Relaxed structures from a DFT study of interstitial F at the coincidence interface of NiAl(110) with N-terminated wurtzite AlN(000-1)

They can include metastable forms and reference structures, such as a clean host or a free molecule. Learned potentials proposed many of the starting structures, and made any amorphous part.

A slab (Al98FN44Ni54, net moment 5.8 μB), relaxed in r2SCAN with the first 38 atoms held:
197
Lattice="0 8.0993 0 -11.4542 0 0 0 0 35.66" pbc="T T F"
N -9.78 0.406 13.835
N -4.585 1.871 13.835
N -7.696 2.583 13.781
N -10.831 3.317 13.76
N -2.509 4.079 13.802
N -5.62 4.825 13.829
N -8.712 5.543 13.826
N -0.382 6.274 13.809
N -3.549 7.023 13.772
N -6.683 7.758 13.758
N -1.451 1.138 13.863
Al -2.155 5.847 14.304
Al -3.206 0.655 14.429
Al -6.334 1.389 14.372
Al -9.443 2.183 14.405
Al -10.458 5.036 14.375
Al -5.301 6.611 14.374
Al -1.115 2.923 14.454
Al -4.247 3.633 14.496
Al -7.349 4.309 14.469
Al -8.4 7.311 14.474
Al -0.059 8.02 14.504
Ni -9.267 3.592 16.743
Ni -6.362 7.704 16.664
Ni -3.523 7.71 16.779
Al -7.821 1.606 16.923
Al -4.938 1.633 16.898
Al -2.098 1.623 16.938
Ni -6.432 3.643 16.889
Ni -0.684 3.629 16.87
Ni -3.584 3.658 16.941
Ni -9.199 7.661 16.92
Al -10.706 1.596 16.952
Al -10.674 5.668 17.004
Al -7.819 5.661 16.959
Al -4.978 5.652 16.973
Al -2.094 5.662 17.019
Ni -0.631 7.693 16.954
F -8.415 7.34 5.012
N -4.242 3.664 6.544
N -10.493 5.133 6.526
N -8.404 7.345 6.499
N -0.08 8.072 6.508
N -3.203 0.722 6.627
N -6.326 1.443 6.556
N -9.447 2.194 6.626
N -1.124 2.917 6.633
N -7.364 4.395 6.612
N -2.157 5.872 6.641
N -5.282 6.605 6.558
Al -9.857 0.414 6.95
Al -1.404 1.104 6.949
Al -4.621 1.936 6.924
Al -5.568 4.859 6.916
Al -8.801 5.548 6.95
Al -0.352 6.33 6.907
Al -6.594 7.798 6.938
Al -7.654 2.59 6.958
Al -10.819 3.432 6.967
Al -2.546 4.086 6.974
Al -3.587 7.038 6.978
N -9.762 0.391 8.879
N -1.464 1.147 8.894
N -4.56 1.858 8.898
N -7.716 2.625 8.899
N -10.826 3.324 8.911
N -2.482 4.087 8.912
N -5.632 4.804 8.891
N -8.726 5.569 8.881
N -0.419 6.289 8.905
N -3.518 7.029 8.922
N -6.687 7.757 8.893
Al -3.196 0.696 9.443
Al -6.32 1.421 9.375
Al -9.446 2.147 9.431
Al -1.121 2.893 9.44
Al -4.248 3.627 9.395
Al -7.364 4.38 9.431
Al -10.486 5.109 9.382
Al -2.143 5.844 9.443
Al -5.296 6.572 9.377
Al -0.076 8.051 9.39
Al -8.406 7.314 9.453
N -6.323 1.446 11.323
N -9.449 2.169 11.344
N -4.251 3.655 11.337
N -10.477 5.123 11.334
N -5.292 6.595 11.324
N -0.08 8.081 11.342
N -3.198 0.718 11.367
N -1.129 2.912 11.354
N -7.368 4.389 11.352
N -2.156 5.86 11.371
N -8.425 7.332 11.357
Al -6.669 7.784 11.841
Al -9.794 0.42 11.908
Al -1.452 1.158 11.919
Al -4.585 1.901 11.885
Al -7.701 2.623 11.86
Al -10.831 3.36 11.853
Al -2.511 4.093 11.883
Al -5.621 4.839 11.888
Al -8.736 5.571 11.898
Al -0.395 6.315 11.869
Al -3.549 7.051 11.851
Ni -9.24 1.586 18.946
Ni -6.389 1.63 18.948
Al -10.67 3.628 18.893
Al -7.84 3.628 18.891
Al -4.98 3.641 18.932
Al -2.098 3.641 18.926
Al -10.669 7.685 18.941
Al -7.79 7.687 18.893
Al -4.976 7.698 18.853
Al -2.121 7.695 18.911
Ni -3.549 1.633 18.978
Ni -0.672 1.609 18.973
Ni -6.403 5.649 19.004
Ni -9.223 5.662 18.997
Ni -3.56 5.671 18.975
Ni -0.651 5.666 18.977
Ni -9.248 3.633 20.929
Ni -0.658 3.638 20.934
Ni -6.388 7.688 20.927
Ni -3.546 7.69 20.931
Al -10.68 1.613 20.96
Al -7.822 1.609 20.961
Al -4.969 1.613 20.965
Al -2.101 1.614 20.971
Ni -6.405 3.638 20.971
Ni -3.535 3.642 20.97
Al -10.68 5.66 20.985
Al -7.826 5.663 21
Al -4.965 5.666 20.987
Al -2.097 5.666 20.98
Ni -9.239 7.687 20.976
Ni -0.668 7.69 20.959
Ni -9.254 1.596 22.976
Ni -6.393 1.619 22.971
Ni -3.541 1.618 22.976
Ni -0.655 1.602 22.976
Al -10.679 3.636 22.981
Al -7.843 3.633 22.989
Al -4.972 3.637 22.993
Al -2.075 3.64 22.985
Ni -6.396 5.645 23.006
Ni -9.265 5.672 23.029
Ni -3.532 5.652 22.997
Ni -0.65 5.671 23.011
Al -10.682 7.685 22.992
Al -7.809 7.686 23
Al -4.972 7.686 22.987
Al -2.109 7.684 22.986
Al -10.679 1.642 25.008
Al -7.815 1.607 24.989
Al -4.985 1.623 25.012
Al -2.111 1.611 24.951
Ni -9.237 3.635 25.023
Ni -6.437 3.647 25.034
Ni -3.533 3.646 24.987
Ni -0.629 3.636 25.029
Al -7.821 5.673 25.018
Al -4.976 5.672 25.019
Al -2.094 5.677 24.999
Ni -9.261 7.686 25.034
Ni -3.569 7.693 25.028
Ni -0.629 7.688 25.016
Al -10.677 5.626 25.076
Ni -6.394 7.695 25.058
Ni -9.27 1.586 26.932
Ni -0.711 1.636 26.917
Ni -3.509 1.614 26.969
Ni -6.427 1.668 27.029
Al -4.937 3.662 26.974
Al -2.095 3.667 26.963
Ni -9.183 5.715 27.022
Ni -6.44 5.67 27.038
Ni -3.54 5.714 27.007
Ni -0.679 5.694 27.029
Al -2.088 7.706 26.977
Ni -10.608 3.663 27.11
Al -10.638 7.696 27.112
Al -7.828 7.742 27.111
Al -5.035 7.718 27.13
Al -7.941 3.566 27.151
Al -10.779 1.824 28.825
Ni -6.197 3.733 28.888
Ni -3.488 3.685 28.912
Ni -0.831 3.695 28.883
Ni -3.461 7.733 28.909
Ni -0.74 7.74 28.895
Al -4.913 1.663 29.024
Al -10.663 5.523 28.967
Al -7.891 5.432 29.06
Al -4.91 5.719 29.1
Al -2.112 1.65 29.153
Al -2.1 5.724 29.172

A slab (Al98FN44Ni54, net moment 2.1 μB), relaxed in r2SCAN with the first 38 atoms held:
197
Lattice="0 8.0993 0 -11.4542 0 0 0 0 35.66" pbc="T T F"
N -9.78 0.406 13.835
N -4.585 1.871 13.835
N -7.696 2.583 13.781
N -10.831 3.317 13.76
N -2.509 4.079 13.802
N -5.62 4.825 13.829
N -8.712 5.543 13.826
N -0.382 6.274 13.809
N -3.549 7.023 13.772
N -6.683 7.758 13.758
N -1.451 1.138 13.863
Al -2.155 5.847 14.304
Al -3.206 0.655 14.429
Al -6.334 1.389 14.372
Al -9.443 2.183 14.405
Al -10.458 5.036 14.375
Al -5.301 6.611 14.374
Al -1.115 2.923 14.454
Al -4.247 3.633 14.496
Al -7.349 4.309 14.469
Al -8.4 7.311 14.474
Al -0.059 8.02 14.504
Ni -9.267 3.592 16.743
Ni -6.362 7.704 16.664
Ni -3.523 7.71 16.779
Al -7.821 1.606 16.923
Al -4.938 1.633 16.898
Al -2.098 1.623 16.938
Ni -6.432 3.643 16.889
Ni -0.684 3.629 16.87
Ni -3.584 3.658 16.941
Ni -9.199 7.661 16.92
Al -10.706 1.596 16.952
Al -10.674 5.668 17.004
Al -7.819 5.661 16.959
Al -4.978 5.652 16.973
Al -2.094 5.662 17.019
Ni -0.631 7.693 16.954
N -7.597 4.55 4.328
N -7.841 4.812 5.363
N -10.551 5.198 6.427
N -6.343 1.409 6.495
N -9.428 2.296 6.474
N -4.207 3.603 6.471
N -5.32 6.539 6.479
F -8.271 7.244 6.465
N -0.15 8.086 6.453
N -3.246 0.714 6.562
N -1.093 2.909 6.629
N -2.206 5.852 6.641
Al -1.519 1.101 6.909
Al -4.598 1.893 6.884
Al -10.789 3.462 6.91
Al -0.423 6.368 6.907
Al -3.598 7.097 6.902
Al -10.106 0.716 6.968
Al -2.532 4.045 6.958
Al -9.007 5.715 7
Al -6.461 7.798 6.981
Al -7.764 2.255 7.071
Al -5.229 4.885 7.058
N -9.764 0.4 8.82
N -8.702 5.568 8.799
N -1.445 1.149 8.894
N -4.581 1.858 8.909
N -7.698 2.632 8.894
N -10.829 3.358 8.888
N -2.483 4.078 8.909
N -5.632 4.791 8.88
N -0.418 6.293 8.894
N -3.539 6.997 8.905
N -6.683 7.755 8.883
Al -3.197 0.686 9.37
Al -6.293 1.422 9.416
Al -9.465 2.176 9.416
Al -1.118 2.89 9.43
Al -4.228 3.59 9.423
Al -7.35 4.37 9.441
Al -10.514 5.109 9.406
Al -2.154 5.837 9.433
Al -5.285 6.572 9.414
Al -8.405 7.338 9.443
Al -0.093 8.053 9.399
N -3.198 0.713 11.34
N -6.331 1.441 11.336
N -9.449 2.168 11.324
N -1.125 2.915 11.349
N -4.254 3.655 11.345
N -7.372 4.393 11.337
N -10.466 5.128 11.327
N -5.299 6.59 11.331
N -8.429 7.329 11.331
N -0.072 8.079 11.338
N -2.152 5.86 11.364
Al -3.543 7.056 11.849
Al -9.798 0.423 11.916
Al -1.459 1.159 11.91
Al -4.575 1.891 11.886
Al -7.706 2.622 11.872
Al -10.834 3.359 11.859
Al -2.505 4.094 11.888
Al -5.618 4.836 11.908
Al -8.735 5.575 11.917
Al -0.398 6.318 11.877
Al -6.673 7.781 11.858
Ni -9.24 1.586 18.944
Ni -6.389 1.63 18.947
Al -10.67 3.628 18.893
Al -7.841 3.628 18.892
Al -4.98 3.641 18.933
Al -2.098 3.641 18.926
Al -10.669 7.684 18.941
Al -7.789 7.687 18.894
Al -4.976 7.698 18.855
Al -2.122 7.695 18.911
Ni -3.549 1.633 18.977
Ni -0.672 1.608 18.972
Ni -6.403 5.649 19.002
Ni -9.223 5.662 18.995
Ni -3.56 5.671 18.973
Ni -0.651 5.666 18.975
Ni -9.248 3.634 20.93
Ni -0.657 3.637 20.934
Ni -6.388 7.688 20.927
Ni -3.547 7.691 20.931
Al -10.68 1.613 20.96
Al -7.822 1.609 20.961
Al -4.97 1.613 20.965
Al -2.101 1.614 20.971
Ni -6.405 3.638 20.971
Ni -3.535 3.642 20.97
Al -10.68 5.66 20.985
Al -7.826 5.663 21
Al -4.965 5.666 20.987
Al -2.097 5.665 20.98
Ni -9.239 7.687 20.976
Ni -0.668 7.69 20.96
Ni -9.254 1.596 22.976
Ni -6.393 1.619 22.972
Ni -3.541 1.618 22.975
Ni -0.655 1.602 22.976
Al -10.679 3.636 22.981
Al -7.843 3.633 22.989
Al -4.972 3.637 22.993
Al -2.075 3.64 22.985
Ni -6.396 5.645 23.006
Ni -9.265 5.672 23.029
Ni -3.532 5.652 22.997
Ni -0.65 5.671 23.011
Al -10.682 7.685 22.992
Al -7.809 7.686 23
Al -4.972 7.686 22.987
Al -2.109 7.684 22.986
Al -10.679 1.642 25.008
Al -7.815 1.607 24.989
Al -4.985 1.623 25.012
Al -2.111 1.611 24.951
Ni -9.237 3.635 25.023
Ni -6.437 3.647 25.034
Ni -3.533 3.646 24.987
Ni -0.629 3.636 25.029
Al -7.821 5.673 25.018
Al -4.976 5.672 25.018
Al -2.094 5.677 24.999
Ni -9.261 7.686 25.034
Ni -3.569 7.693 25.028
Ni -0.629 7.687 25.016
Al -10.677 5.626 25.076
Ni -6.394 7.695 25.058
Ni -9.27 1.586 26.932
Ni -0.711 1.636 26.917
Ni -3.509 1.614 26.969
Ni -6.427 1.669 27.029
Al -4.937 3.662 26.974
Al -2.095 3.667 26.963
Ni -9.183 5.715 27.022
Ni -6.439 5.67 27.038
Ni -3.54 5.714 27.007
Ni -0.679 5.694 27.029
Al -2.088 7.706 26.977
Ni -10.608 3.663 27.11
Al -10.638 7.696 27.112
Al -7.828 7.742 27.111
Al -5.035 7.718 27.13
Al -7.941 3.566 27.151
Al -10.779 1.824 28.825
Ni -6.197 3.733 28.888
Ni -3.487 3.685 28.912
Ni -0.832 3.695 28.883
Ni -3.461 7.733 28.909
Ni -0.74 7.74 28.895
Al -4.913 1.663 29.024
Al -10.663 5.523 28.967
Al -7.891 5.432 29.06
Al -4.91 5.719 29.1
Al -2.112 1.65 29.153
Al -2.1 5.724 29.172

A slab (Al98N44Ni54, net moment 3.1 μB), relaxed in r2SCAN with the first 38 atoms held:
196
Lattice="0 8.0993 0 -11.4542 0 0 0 0 35.66" pbc="T T F"
N -9.78 0.406 13.835
N -4.585 1.871 13.835
N -7.696 2.583 13.781
N -10.831 3.317 13.76
N -2.509 4.079 13.802
N -5.62 4.825 13.829
N -8.712 5.543 13.826
N -0.382 6.274 13.809
N -3.549 7.023 13.772
N -6.683 7.758 13.758
N -1.451 1.138 13.863
Al -2.155 5.847 14.304
Al -3.206 0.655 14.429
Al -6.334 1.389 14.372
Al -9.443 2.183 14.405
Al -10.458 5.036 14.375
Al -5.301 6.611 14.374
Al -1.115 2.923 14.454
Al -4.247 3.633 14.496
Al -7.349 4.309 14.469
Al -8.4 7.311 14.474
Al -0.059 8.02 14.504
Ni -9.267 3.592 16.743
Ni -6.362 7.704 16.664
Ni -3.523 7.71 16.779
Al -7.821 1.606 16.923
Al -4.938 1.633 16.898
Al -2.098 1.623 16.938
Ni -6.432 3.643 16.889
Ni -0.684 3.629 16.87
Ni -3.584 3.658 16.941
Ni -9.199 7.661 16.92
Al -10.706 1.596 16.952
Al -10.674 5.668 17.004
Al -7.819 5.661 16.959
Al -4.978 5.652 16.973
Al -2.094 5.662 17.019
Ni -0.631 7.693 16.954
N -7.218 4.219 4.132
N -7.175 4.169 5.224
N -6.347 1.377 6.493
N -9.431 2.277 6.465
N -4.209 3.592 6.474
N -10.497 5.22 6.45
N -5.293 6.532 6.472
N -0.155 8.084 6.459
N -3.234 0.709 6.562
N -1.07 2.924 6.628
N -2.191 5.842 6.632
Al -1.512 1.113 6.912
Al -4.592 1.877 6.878
Al -10.749 3.475 6.904
Al -0.415 6.364 6.902
Al -3.577 7.089 6.904
Al -10.102 0.704 6.964
Al -7.759 2.274 7.031
Al -2.533 4.042 6.955
Al -5.266 4.867 7.028
Al -6.43 7.775 7.005
Al -9.024 5.91 7.072
N -9.764 0.395 8.829
N -1.443 1.151 8.894
N -4.583 1.855 8.901
N -7.696 2.637 8.87
N -10.825 3.36 8.883
N -2.483 4.075 8.905
N -5.639 4.789 8.865
N -8.719 5.582 8.861
N -0.421 6.291 8.893
N -3.535 6.995 8.904
N -6.678 7.749 8.895
Al -3.197 0.685 9.366
Al -6.297 1.43 9.407
Al -9.457 2.182 9.404
Al -1.114 2.891 9.428
Al -4.232 3.59 9.41
Al -7.354 4.372 9.439
Al -10.52 5.108 9.418
Al -2.155 5.833 9.432
Al -5.277 6.559 9.415
Al -0.098 8.05 9.4
Al -8.401 7.347 9.463
N -3.199 0.713 11.338
N -6.332 1.442 11.33
N -9.447 2.169 11.316
N -1.124 2.915 11.348
N -4.254 3.655 11.338
N -7.371 4.391 11.337
N -10.471 5.127 11.337
N -5.298 6.587 11.33
N -8.427 7.336 11.345
N -0.073 8.079 11.338
N -2.152 5.859 11.364
Al -3.542 7.055 11.848
Al -9.798 0.426 11.918
Al -1.46 1.159 11.909
Al -4.576 1.892 11.883
Al -7.705 2.622 11.872
Al -10.834 3.357 11.86
Al -2.507 4.093 11.886
Al -5.618 4.833 11.908
Al -8.735 5.576 11.915
Al -0.4 6.318 11.881
Al -6.67 7.782 11.86
Ni -9.24 1.586 18.944
Ni -6.389 1.63 18.947
Al -10.67 3.628 18.893
Al -7.841 3.628 18.892
Al -4.98 3.641 18.933
Al -2.098 3.641 18.926
Al -10.669 7.684 18.942
Al -7.789 7.687 18.894
Al -4.976 7.698 18.855
Al -2.122 7.695 18.911
Ni -3.549 1.633 18.977
Ni -0.672 1.608 18.972
Ni -6.403 5.649 19.002
Ni -9.223 5.662 18.995
Ni -3.56 5.671 18.973
Ni -0.651 5.667 18.975
Ni -9.248 3.634 20.93
Ni -0.657 3.637 20.934
Ni -6.388 7.688 20.927
Ni -3.547 7.691 20.931
Al -10.68 1.613 20.96
Al -7.822 1.609 20.961
Al -4.97 1.613 20.965
Al -2.101 1.614 20.971
Ni -6.405 3.638 20.971
Ni -3.535 3.642 20.97
Al -10.681 5.66 20.985
Al -7.826 5.663 21
Al -4.965 5.666 20.987
Al -2.097 5.666 20.98
Ni -9.239 7.687 20.976
Ni -0.668 7.69 20.96
Ni -9.254 1.596 22.976
Ni -6.393 1.619 22.972
Ni -3.541 1.618 22.975
Ni -0.655 1.602 22.976
Al -10.679 3.636 22.981
Al -7.843 3.633 22.989
Al -4.972 3.637 22.993
Al -2.075 3.64 22.985
Ni -6.396 5.645 23.006
Ni -9.265 5.672 23.029
Ni -3.532 5.652 22.996
Ni -0.65 5.671 23.011
Al -10.682 7.685 22.992
Al -7.809 7.686 23
Al -4.972 7.686 22.987
Al -2.109 7.684 22.986
Al -10.679 1.642 25.008
Al -7.815 1.607 24.989
Al -4.985 1.623 25.012
Al -2.111 1.611 24.951
Ni -9.237 3.635 25.023
Ni -6.437 3.647 25.034
Ni -3.533 3.646 24.987
Ni -0.629 3.636 25.029
Al -7.821 5.673 25.018
Al -4.976 5.672 25.018
Al -2.094 5.677 24.999
Ni -9.261 7.686 25.034
Ni -3.569 7.693 25.028
Ni -0.629 7.688 25.016
Al -10.677 5.626 25.076
Ni -6.394 7.695 25.058
Ni -9.27 1.587 26.932
Ni -0.711 1.636 26.917
Ni -3.509 1.614 26.969
Ni -6.427 1.669 27.029
Al -4.937 3.662 26.974
Al -2.095 3.667 26.963
Ni -9.183 5.715 27.022
Ni -6.439 5.67 27.038
Ni -3.54 5.714 27.007
Ni -0.679 5.694 27.029
Al -2.088 7.706 26.977
Ni -10.608 3.663 27.11
Al -10.638 7.697 27.112
Al -7.828 7.742 27.111
Al -5.035 7.718 27.13
Al -7.941 3.567 27.151
Al -10.779 1.824 28.825
Ni -6.197 3.733 28.888
Ni -3.487 3.685 28.912
Ni -0.832 3.695 28.883
Ni -3.461 7.733 28.909
Ni -0.74 7.74 28.895
Al -4.913 1.663 29.024
Al -10.663 5.523 28.967
Al -7.891 5.432 29.06
Al -4.91 5.719 29.1
Al -2.112 1.65 29.153
Al -2.1 5.724 29.172

A slab (Al98FN44Ni54, net moment 7.8 μB), relaxed in r2SCAN with the first 38 atoms held:
197
Lattice="0 8.0993 0 -11.4542 0 0 0 0 35.66" pbc="T T F"
N -9.78 0.406 13.835
N -4.585 1.871 13.835
N -7.696 2.583 13.781
N -10.831 3.317 13.76
N -2.509 4.079 13.802
N -5.62 4.825 13.829
N -8.712 5.543 13.826
N -0.382 6.274 13.809
N -3.549 7.023 13.772
N -6.683 7.758 13.758
N -1.451 1.138 13.863
Al -2.155 5.847 14.304
Al -3.206 0.655 14.429
Al -6.334 1.389 14.372
Al -9.443 2.183 14.405
Al -10.458 5.036 14.375
Al -5.301 6.611 14.374
Al -1.115 2.923 14.454
Al -4.247 3.633 14.496
Al -7.349 4.309 14.469
Al -8.4 7.311 14.474
Al -0.059 8.02 14.504
Ni -9.267 3.592 16.743
Ni -6.362 7.704 16.664
Ni -3.523 7.71 16.779
Al -7.821 1.606 16.923
Al -4.938 1.633 16.898
Al -2.098 1.623 16.938
Ni -6.432 3.643 16.889
Ni -0.684 3.629 16.87
Ni -3.584 3.658 16.941
Ni -9.199 7.661 16.92
Al -10.706 1.596 16.952
Al -10.674 5.668 17.004
Al -7.819 5.661 16.959
Al -4.978 5.652 16.973
Al -2.094 5.662 17.019
Ni -0.631 7.693 16.954
F -0.396 6.274 4.221
Al -0.418 6.307 5.884
N -6.327 1.455 6.544
N -1.116 2.905 6.533
N -10.506 5.152 6.502
N -2.13 5.873 6.519
N -0.096 8.037 6.516
N -3.205 0.711 6.635
N -9.473 2.182 6.632
N -4.224 3.682 6.625
N -7.382 4.387 6.551
N -5.272 6.606 6.569
N -8.402 7.337 6.627
Al -7.66 2.63 6.925
Al -5.664 4.874 6.925
Al -6.606 7.809 6.923
Al -9.819 0.389 6.998
Al -1.431 1.187 6.962
Al -4.628 1.891 6.956
Al -10.894 3.385 6.962
Al -2.417 4.083 6.965
Al -8.731 5.535 6.952
Al -3.552 7.014 6.971
N -9.791 0.403 8.902
N -1.452 1.124 8.899
N -4.554 1.872 8.898
N -7.717 2.604 8.897
N -10.808 3.351 8.903
N -2.507 4.093 8.902
N -5.609 4.797 8.889
N -8.751 5.564 8.886
N -3.52 7.032 8.91
N -6.676 7.751 8.9
N -0.406 6.285 9.033
Al -3.187 0.691 9.443
Al -6.325 1.422 9.375
Al -9.445 2.164 9.433
Al -1.119 2.898 9.389
Al -4.241 3.634 9.435
Al -7.365 4.367 9.389
Al -10.482 5.109 9.426
Al -2.153 5.842 9.425
Al -5.285 6.567 9.381
Al -8.412 7.313 9.432
Al -0.087 8.049 9.432
N -6.319 1.445 11.323
N -9.45 2.17 11.346
N -1.129 2.915 11.329
N -7.365 4.39 11.332
N -5.29 6.593 11.324
N -8.425 7.333 11.347
N -3.2 0.718 11.365
N -4.252 3.651 11.354
N -10.473 5.119 11.363
N -2.164 5.861 11.37
N -0.079 8.087 11.37
Al -6.67 7.783 11.836
Al -9.789 0.421 11.911
Al -1.454 1.167 11.917
Al -4.586 1.898 11.893
Al -7.7 2.626 11.852
Al -10.835 3.354 11.855
Al -2.506 4.093 11.88
Al -5.625 4.839 11.888
Al -8.728 5.572 11.896
Al -0.4 6.314 11.865
Al -3.55 7.051 11.853
Ni -9.24 1.586 18.946
Ni -6.389 1.629 18.949
Al -10.67 3.628 18.893
Al -7.84 3.628 18.891
Al -4.98 3.64 18.932
Al -2.098 3.641 18.926
Al -10.669 7.684 18.941
Al -7.79 7.687 18.893
Al -4.976 7.698 18.853
Al -2.121 7.695 18.91
Ni -3.549 1.633 18.978
Ni -0.672 1.609 18.973
Ni -6.403 5.649 19.004
Ni -9.223 5.662 18.997
Ni -3.56 5.671 18.975
Ni -0.651 5.666 18.977
Ni -9.248 3.633 20.929
Ni -0.658 3.637 20.934
Ni -6.388 7.688 20.926
Ni -3.546 7.69 20.931
Al -10.68 1.613 20.96
Al -7.822 1.609 20.961
Al -4.969 1.613 20.965
Al -2.101 1.614 20.971
Ni -6.405 3.638 20.971
Ni -3.535 3.642 20.97
Al -10.68 5.66 20.985
Al -7.826 5.663 21
Al -4.965 5.666 20.987
Al -2.097 5.665 20.98
Ni -9.239 7.687 20.975
Ni -0.668 7.69 20.959
Ni -9.254 1.596 22.976
Ni -6.393 1.619 22.971
Ni -3.541 1.618 22.976
Ni -0.655 1.602 22.976
Al -10.678 3.636 22.981
Al -7.843 3.633 22.989
Al -4.972 3.637 22.993
Al -2.075 3.64 22.985
Ni -6.396 5.645 23.006
Ni -9.265 5.672 23.029
Ni -3.531 5.652 22.997
Ni -0.65 5.671 23.011
Al -10.682 7.685 22.992
Al -7.809 7.686 23
Al -4.972 7.686 22.987
Al -2.109 7.684 22.986
Al -10.679 1.642 25.008
Al -7.815 1.607 24.989
Al -4.985 1.622 25.012
Al -2.111 1.611 24.951
Ni -9.237 3.634 25.023
Ni -6.437 3.647 25.034
Ni -3.533 3.646 24.987
Ni -0.629 3.636 25.029
Al -7.821 5.673 25.018
Al -4.976 5.672 25.018
Al -2.094 5.677 24.999
Ni -9.261 7.686 25.034
Ni -3.569 7.693 25.028
Ni -0.629 7.687 25.016
Al -10.677 5.626 25.076
Ni -6.394 7.695 25.058
Ni -9.27 1.586 26.932
Ni -0.711 1.636 26.917
Ni -3.509 1.614 26.969
Ni -6.427 1.668 27.029
Al -4.937 3.662 26.974
Al -2.095 3.667 26.963
Ni -9.183 5.715 27.023
Ni -6.439 5.67 27.038
Ni -3.54 5.714 27.007
Ni -0.679 5.694 27.029
Al -2.088 7.706 26.977
Ni -10.608 3.663 27.11
Al -10.638 7.696 27.112
Al -7.828 7.742 27.111
Al -5.035 7.718 27.13
Al -7.941 3.566 27.151
Al -10.779 1.824 28.825
Ni -6.197 3.733 28.889
Ni -3.487 3.685 28.912
Ni -0.831 3.694 28.883
Ni -3.461 7.733 28.909
Ni -0.74 7.74 28.895
Al -4.912 1.663 29.024
Al -10.663 5.523 28.967
Al -7.891 5.432 29.06
Al -4.91 5.719 29.1
Al -2.112 1.65 29.152
Al -2.1 5.724 29.172
